Relaxed structures from a DFT study of an O vacancy near the interface of SiO2 on the polar faces of 4H-SiC (model 3)

They can include metastable forms and reference structures, such as a clean host or a free molecule. Learned potentials proposed many of the starting structures, and made any amorphous part.

A reaction's end (C91H10O61Si119), relaxed in HSE06:
281
Lattice="11.0972 0 0 -0.4268 11.089 0 -0.2774 0.1456 26.3739" pbc="T T T"
C 4.097 4.495 0.612
C 3.272 7.482 0.579
C 8.028 0.797 0.668
C 5.019 1.529 0.712
C 10.123 3.016 0.736
C 7.117 3.772 0.665
C 5.5 9.654 0.676
C 0.034 0.057 0.754
C 1.95 2.184 0.761
C 1.144 5.223 0.754
C 9.287 5.971 0.786
C 6.304 6.715 0.764
C 0.329 8.174 0.798
C 8.51 8.983 0.816
C 2.407 10.414 0.839
Si 9.767 1.268 1.281
Si 6.729 2.033 1.31
Si 3.704 2.752 1.252
Si 0.719 3.5 1.349
Si 8.836 4.246 1.316
Si 5.832 4.986 1.302
Si 2.855 5.743 1.272
Si 5.005 7.946 1.299
Si 4.181 10.888 1.291
Si -0.114 6.457 1.372
Si 8.022 7.207 1.35
Si 2.027 8.658 1.372
Si 10.226 9.448 1.414
Si 7.172 10.188 1.362
Si 1.62 0.544 1.631
C 9.727 1.276 3.204
C 6.725 2.023 3.2
C 3.718 2.761 3.175
C 0.743 3.499 3.239
C 8.848 4.237 3.213
C 5.852 4.98 3.194
C 2.88 5.732 3.183
C 8.013 7.216 3.234
C 5.005 7.943 3.197
C 7.164 10.164 3.237
C 4.166 10.888 3.204
C -0.103 6.459 3.255
C 2.039 8.665 3.261
C 10.176 9.426 3.29
C 1.612 0.542 3.42
Si 6.3 0.298 3.847
Si 8.437 2.51 3.837
Si 5.434 3.256 3.822
Si 2.455 4.002 3.834
Si 7.571 5.475 3.837
Si 4.58 6.217 3.832
Si 6.72 8.433 3.847
Si 3.343 1.047 3.892
Si 0.309 1.792 3.912
Si 10.56 4.736 3.862
Si 1.607 6.944 3.873
Si 9.723 7.696 3.883
Si 3.741 9.168 3.864
Si 0.767 9.884 3.949
Si 8.878 10.652 3.875
C 6.303 0.291 5.741
C 8.439 2.51 5.736
C 5.444 3.253 5.721
C 2.464 3.999 5.737
C 7.578 5.473 5.734
C 4.588 6.215 5.729
C 6.723 8.426 5.742
C 3.331 1.042 5.777
C 0.323 1.785 5.791
C 10.573 4.737 5.756
C 1.612 6.949 5.766
C 9.721 7.693 5.773
C 3.741 9.171 5.759
C 0.764 9.898 5.822
C 8.871 10.645 5.767
Si 5.867 4.981 6.349
Si 1.613 0.55 6.409
Si 9.716 1.282 6.386
Si 6.726 2.019 6.35
Si 3.744 2.772 6.372
Si 0.76 3.512 6.389
Si 8.866 4.241 6.357
Si 2.89 5.719 6.378
Si -0.093 6.463 6.391
Si 8.01 7.198 6.368
Si 5.016 7.934 6.372
Si 2.044 8.666 6.414
Si 10.146 9.413 6.416
Si 7.159 10.146 6.372
Si 4.175 10.891 6.385
C 6.727 2.013 8.233
C 8.878 4.244 8.239
C 5.867 4.981 8.236
C 1.611 0.549 8.303
C 9.724 1.275 8.262
C 3.739 2.768 8.253
C 0.768 3.509 8.278
C 2.888 5.72 8.269
C -0.083 6.471 8.282
C 8.02 7.199 8.252
C 5.015 7.929 8.261
C 2.041 8.67 8.303
C 10.152 9.416 8.307
C 7.164 10.135 8.259
C 4.168 10.886 8.267
Si 7.163 3.748 8.833
Si 10.997 0.053 8.939
Si 8.016 0.777 8.863
Si 5.01 1.532 8.873
Si 2.047 2.277 8.926
Si 10.154 2.998 8.877
Si 4.158 4.484 8.89
Si 1.187 5.234 8.917
Si 9.306 5.975 8.881
Si 6.315 6.708 8.867
Si 3.312 7.433 8.926
Si 8.451 8.911 8.924
Si 5.452 9.653 8.885
Si 2.464 10.397 8.922
Si 0.335 8.192 8.952
C 8.014 0.764 10.734
C 7.171 3.75 10.694
C 6.327 6.71 10.742
C 5.002 1.529 10.755
C 2.054 2.281 10.835
C 10.158 2.986 10.756
C 4.152 4.482 10.783
C 1.183 5.235 10.817
C 9.327 5.979 10.765
C 3.306 7.426 10.836
C 8.467 8.9 10.838
C 5.452 9.646 10.769
C 2.463 10.399 10.816
C -0.104 0.06 10.852
C 0.344 8.205 10.873
Si 6.731 2.016 11.276
Si 8.89 4.242 11.307
Si 5.883 4.979 11.298
Si 9.677 1.289 11.433
Si 0.748 3.508 11.418
Si 8.032 7.153 11.435
Si 5.033 7.914 11.386
Si 7.165 10.134 11.386
Si 4.18 10.887 11.39
Si 1.618 0.551 11.453
Si 3.771 2.771 11.475
Si 2.879 5.695 11.48
Si -0.079 6.473 11.467
Si 2.058 8.691 11.499
Si 10.161 9.434 11.529
C 6.728 1.995 13.083
C 8.921 4.254 13.127
C 5.867 4.984 13.111
C 1.625 0.583 13.341
C 0.722 3.511 13.3
C 5.042 7.88 13.257
C 7.155 10.109 13.26
C 4.202 10.88 13.271
C 9.624 1.303 13.359
C 2.875 5.67 13.441
C -0.052 6.484 13.385
C 8.038 7.104 13.36
C 2.095 8.716 13.436
C 3.81 2.775 13.457
C 10.171 9.462 13.501
Si 6.335 0.332 13.761
Si 4.646 6.138 13.85
Si 6.754 8.352 13.835
Si 3.381 1.016 13.94
Si 0.255 1.788 13.854
Si 8.293 2.656 13.85
Si 5.663 3.3 13.879
Si 10.527 4.755 13.89
Si 7.547 5.262 13.869
Si 2.402 3.902 14.05
Si 1.659 6.99 14.042
Si 9.725 7.679 14.018
Si 3.87 9.157 13.954
Si 8.787 10.666 14.008
Si 0.835 9.99 14.101
C 7.174 3.73 15.09
O 6.444 0.56 15.374
O 0.122 1.832 15.468
O 10.236 4.817 15.521
O 4.881 5.95 15.457
H 9.7 7.637 15.5
O 6.727 8.264 15.461
O 3.467 0.823 15.564
O 4.243 9.14 15.583
O 8.453 10.704 15.641
O 2.068 3.604 15.68
O 1.759 7.183 15.683
O 1.089 10.223 15.75
H 7.175 3.728 16.174
Si 7.1 11.127 16.448
Si 1.043 2.611 16.534
Si 5.566 8.751 16.474
Si 2.479 0.135 16.649
Si 4.73 6.052 17.048
Si 10.531 4.863 17.108
Si 1.874 6.733 17.233
O 6.295 9.964 17.268
O 7.86 1.25 17.445
O 1.751 1.418 17.358
O 0.018 3.402 17.511
O 0.619 5.831 17.525
O 3.201 5.869 17.467
O 5.222 7.54 17.487
O 5.53 4.863 17.764
O 2.834 10.506 17.879
O 9.33 5.507 17.992
O 1.852 7.812 18.442
Si 7.583 1.72 18.943
O 7.052 3.242 19.043
Si 5.723 4.155 19.201
H 8.149 9.611 19.28
Si 9.555 6.34 19.395
O 10.498 7.683 19.364
H 8.79 9.976 19.377
Si 2.788 10.425 19.519
O 4.462 3.228 19.624
O 6.474 0.77 19.658
O 8.982 1.592 19.747
Si 0.912 8.185 19.727
O 8.085 6.824 19.858
O 1.321 9.76 19.91
O 3.245 0.867 20.128
O 5.946 5.327 20.289
O 10.264 5.253 20.373
O 5.737 7.993 20.393
Si 6.694 6.711 20.681
Si 3.88 2.226 20.773
Si 4.564 9.085 20.805
O 1.226 7.515 21.181
Si 6.248 0.683 21.272
Si 9.071 1.648 21.353
O 5.373 10.262 21.614
O 5.109 1.737 21.71
O 2.871 3.064 21.716
O 9.461 3.135 21.78
Si 10.291 4.51 21.802
O 3.637 8.256 21.847
O 10.14 0.623 21.983
O 7.63 1.172 21.952
O 2.839 5.723 22.072
O 7.1 6.563 22.251
Si 2.422 7.283 22.254
O 0.672 4.253 22.373
Si 2.273 4.292 22.584
O 9.507 5.457 22.821
O 8.795 9.62 23.268
Si 8.136 6.046 23.374
Si 9.52 11.056 23.44
O 2.052 7.588 23.837
O -0.114 11.064 24.119
O 2.642 4.216 24.177
O 8.643 7.272 24.277
O 7.486 5.039 24.426
Si 8.085 8.749 24.428
O 9.02 0.801 24.456
O 6.48 8.679 24.527
O 7.234 2.48 24.655
O 5.166 3.961 24.652
O 3.991 9.081 24.671
O 5.932 11.151 24.682
O 4.091 6.362 24.762
Si 3.195 7.705 25.036
Si 3.864 4.784 25.108
Si 7.595 1.015 25.186
Si 6.688 3.878 25.184
Si 5.387 9.7 25.194
Si 0.825 0.407 25.577
O 1.365 1.976 25.734
O 8.58 9.401 25.811
O 1.746 10.564 25.804
H 4.741 1.659 25.988
H 9.886 3.181 26.013
H 0.813 5.358 26.031
H 6.051 6.859 26.044
H 9.039 6.141 26.069
H 0.048 8.332 26.076

A reaction's end (C91H10O61Si119), relaxed in HSE06:
281
Lattice="11.0972 0 0 -0.4268 11.089 0 -0.2774 0.1456 26.3739" pbc="T T T"
C 4.118 4.518 0.588
C 3.241 7.511 0.587
C 0.003 0.069 0.745
C 8.001 0.796 0.672
C 5.006 1.539 0.703
C 1.932 2.2 0.74
C 10.107 3.027 0.743
C 7.12 3.765 0.729
C 1.132 5.236 0.747
C 5.478 9.654 0.684
C 9.275 5.989 0.817
C 6.291 6.719 0.774
C 0.31 8.187 0.798
C 8.487 8.967 0.804
C 2.378 10.43 0.823
Si 3.692 2.771 1.222
Si 9.742 1.278 1.277
Si 6.712 2.031 1.329
Si 0.705 3.512 1.341
Si 8.834 4.258 1.345
Si 5.832 4.992 1.319
Si 2.847 5.759 1.253
Si 4.984 7.952 1.304
Si 4.157 10.898 1.278
Si -0.124 6.473 1.379
Si 8.003 7.214 1.375
Si 2.002 8.679 1.378
Si 10.199 9.457 1.402
Si 7.154 10.184 1.354
Si 1.597 0.561 1.614
C 9.706 1.289 3.199
C 6.707 2.03 3.209
C 3.702 2.779 3.154
C 0.728 3.514 3.231
C 8.839 4.252 3.231
C 5.839 4.994 3.204
C 2.867 5.746 3.169
C 7.994 7.226 3.248
C 4.987 7.954 3.199
C 7.148 10.17 3.23
C 4.146 10.901 3.193
C -0.115 6.475 3.258
C 2.018 8.684 3.261
C 10.154 9.44 3.279
C 1.592 0.559 3.405
Si 6.281 0.306 3.842
Si 8.42 2.522 3.84
Si 5.415 3.268 3.818
Si 2.441 4.018 3.821
Si 7.557 5.486 3.847
Si 4.563 6.229 3.831
Si 6.701 8.445 3.849
Si 3.324 1.065 3.876
Si 0.29 1.808 3.902
Si 10.549 4.751 3.865
Si 1.594 6.96 3.867
Si 9.707 7.711 3.881
Si 3.722 9.184 3.858
Si 0.746 9.902 3.94
Si 8.858 10.665 3.868
C 6.285 0.306 5.734
C 8.421 2.526 5.734
C 5.425 3.27 5.715
C 2.447 4.017 5.725
C 7.561 5.489 5.737
C 4.57 6.232 5.725
C 6.704 8.443 5.739
C 3.313 1.062 5.762
C 0.304 1.804 5.78
C 10.558 4.756 5.754
C 1.597 6.967 5.758
C 9.704 7.712 5.768
C 3.723 9.19 5.751
C 0.744 9.918 5.811
C 8.852 10.662 5.758
Si 6.707 2.036 6.342
Si 5.848 4.999 6.345
Si 1.596 0.57 6.396
Si 9.698 1.299 6.377
Si 3.725 2.79 6.362
Si 0.744 3.53 6.379
Si 8.849 4.258 6.354
Si 2.872 5.737 6.369
Si -0.109 6.482 6.383
Si 7.992 7.216 6.363
Si 4.997 7.952 6.365
Si 2.025 8.686 6.403
Si 10.128 9.432 6.406
Si 7.14 10.163 6.364
Si 4.155 10.91 6.375
C 9.705 1.297 8.25
C 6.707 2.036 8.223
C 3.72 2.79 8.242
C 8.859 4.265 8.232
C 5.848 5.002 8.229
C 8.001 7.22 8.243
C 7.144 10.157 8.249
C 1.593 0.572 8.289
C 0.75 3.531 8.266
C 2.87 5.741 8.258
C -0.102 6.494 8.27
C 4.996 7.951 8.251
C 2.023 8.693 8.29
C 10.133 9.437 8.294
C 4.149 10.91 8.255
Si 7.143 3.771 8.825
Si 10.978 0.076 8.921
Si 7.996 0.8 8.85
Si 4.99 1.554 8.861
Si 2.029 2.301 8.911
Si 10.135 3.021 8.864
Si 4.139 4.506 8.88
Si 1.168 5.258 8.903
Si 9.288 5.997 8.871
Si 6.295 6.73 8.857
Si 3.294 7.457 8.913
Si 0.318 8.214 8.937
Si 8.431 8.933 8.91
Si 5.432 9.676 8.873
Si 2.446 10.421 8.908
C 7.992 0.79 10.719
C 4.982 1.556 10.742
C 10.138 3.013 10.74
C 7.15 3.777 10.687
C 6.306 6.736 10.732
C 10.973 0.086 10.829
C 2.034 2.31 10.817
C 4.132 4.51 10.772
C 1.164 5.264 10.799
C 9.309 6.004 10.752
C 3.287 7.455 10.819
C 8.445 8.924 10.819
C 5.431 9.671 10.755
C 2.445 10.428 10.802
C 0.328 8.23 10.854
Si 6.711 2.043 11.264
Si 8.871 4.268 11.295
Si 5.861 5.008 11.292
Si 1.596 0.582 11.428
Si 9.655 1.314 11.411
Si 0.727 3.539 11.396
Si 8.013 7.178 11.419
Si 5.012 7.941 11.373
Si 7.144 10.159 11.367
Si 4.163 10.914 11.379
Si 3.751 2.799 11.458
Si 2.858 5.726 11.462
Si -0.096 6.5 11.452
Si 2.041 8.719 11.481
Si 10.141 9.458 11.498
C 6.707 2.025 13.071
C 8.901 4.282 13.116
C 5.843 5.017 13.107
C 5.02 7.91 13.244
C 7.135 10.135 13.237
C 1.599 0.619 13.312
C 9.601 1.328 13.332
C 0.7 3.55 13.273
C 8.02 7.13 13.339
C 4.188 10.911 13.263
C 3.788 2.806 13.438
C 2.85 5.708 13.416
C -0.07 6.516 13.372
C 2.078 8.753 13.415
C 10.151 9.485 13.451
Si 6.325 0.361 13.753
Si 0.228 1.829 13.819
Si 8.273 2.683 13.836
Si 4.616 6.172 13.841
Si 6.736 8.377 13.812
Si 3.356 1.047 13.911
Si 5.641 3.329 13.868
Si 10.505 4.79 13.878
Si 7.527 5.291 13.857
Si 3.854 9.191 13.95
Si 2.383 3.945 14.015
Si 1.64 7.031 14.028
Si 9.704 7.711 13.993
Si 0.799 10.021 14.049
Si 8.777 10.683 13.964
C 7.155 3.757 15.079
O 6.476 0.587 15.366
O 0.066 1.925 15.427
O 6.715 8.274 15.435
O 3.425 0.837 15.533
O 10.203 4.862 15.512
O 4.801 5.992 15.454
H 9.682 7.687 15.475
O 2.052 3.673 15.645
O 4.24 9.172 15.581
O 8.477 10.679 15.596
O 1.754 7.252 15.665
O 1 10.267 15.695
H 7.161 3.751 16.163
Si 7.143 11.123 16.418
Si 1.01 2.691 16.481
Si 5.573 8.774 16.461
Si 2.376 0.19 16.58
Si 4.685 6.103 17.049
Si 10.523 4.909 17.096
Si 1.827 6.852 17.234
O 6.328 9.976 17.242
O 1.683 1.484 17.284
O 7.992 1.216 17.414
O 0.038 3.471 17.499
O 0.57 5.935 17.483
O 3.16 6.006 17.518
O 5.251 7.565 17.481
O 5.47 4.881 17.724
O 2.614 10.603 17.883
O 9.344 5.427 18.076
O 1.733 7.955 18.419
Si 7.628 1.688 18.893
O 7.022 3.184 18.899
Si 5.69 4.073 19.098
O 4.446 3.104 19.442
O 10.433 7.604 19.444
Si 9.641 6.181 19.503
Si 2.215 10.765 19.461
O 6.561 0.662 19.556
Si 0.774 8.318 19.692
H 4.782 8.677 19.665
O 0.807 9.955 19.717
O 8.985 1.677 19.774
O 2.657 1.217 20.004
O 8.184 6.497 20.089
H 3.256 10.082 20.216
O 5.888 5.159 20.276
O 10.471 5.145 20.449
Si 3.764 2.23 20.631
Si 6.898 6.186 20.994
Si 6.23 0.554 21.145
Si 5.058 8.661 21.095
O 1.293 7.828 21.157
O 4.875 1.367 21.43
Si 8.98 1.702 21.385
O 6.217 7.575 21.381
O 5.621 10.108 21.593
O 3.168 3.25 21.707
O 7.478 1.299 21.885
O 9.436 3.159 21.885
Si 10.47 4.399 21.884
O 3.755 8.22 21.944
O 9.991 0.606 21.995
O 2.641 5.82 22.085
Si 2.4 7.412 22.264
O 0.821 3.932 22.384
O 7.375 5.493 22.365
Si 2.375 4.313 22.597
O 9.951 5.442 23.001
O 8.719 9.591 23.29
Si 8.459 5.703 23.52
Si 9.422 11.04 23.455
O 1.976 7.721 23.835
O 8.499 7.172 24.14
O -0.202 11.073 24.119
O 2.837 4.218 24.161
O 8.929 0.83 24.444
Si 8.002 8.655 24.396
O 6.399 8.608 24.542
O 5.44 4.415 24.628
O 6.955 2.404 24.699
O 8.092 4.704 24.714
O 4.019 6.489 24.745
O 3.914 9.169 24.691
O 5.912 11.087 24.667
Si 3.11 7.801 25.043
Si 3.981 4.908 25.098
Si 7.513 0.994 25.196
Si 5.348 9.674 25.207
Si 6.817 3.885 25.264
Si 0.779 0.421 25.562
O 1.33 1.989 25.715
O 8.548 9.276 25.782
O 1.698 10.574 25.792
H 4.751 1.665 25.98
H 9.856 3.211 26.021
H 0.791 5.374 26.023
H 9.025 6.154 26.104
H 6.038 6.867 26.054
H 0.034 8.343 26.075
